DFT results

atomic N adsorbed on Si(111), with one OH on each top Si atom, coverage 0.87 per nm² by r2SCAN+rVV10 (remark: a self-trapped state could be lower; the gap nearly closes, so it's sensitive to the cell and method; an idealized termination; a bond of the surface opens) → nonlocal vdW term of the adsorption energy -0.14 eV, zero-point energy change upon adsorption (ΔZPE) 0.12 eV, highest harmonic wavenumber of the adsorbate 968 cm^-1